Simulation summary

## unsupported (110) nanosheet comprising 8 cationic layers of t-HfO₂ (P42/nmc), indexed on a 3.6 × 3.6 × 5.2 Å cell, with 2 H2O taken up on each face per 26 Å² cell
r²SCAN+rVV10 results
remark: not checked against measurements; it may have no barrier to the lower form; only metastable
mean cation q_Bader (cation layer 1 from the surface, two-face average): 2.70 e
mean cation q_Bader (cation layer 2 from the surface, two-face average): 2.66 e
mean cation q_Bader (cation layer 3 from the surface, two-face average): 2.67 e
mean cation q_Bader (cation layer 4 from the surface, two-face average): 2.67 e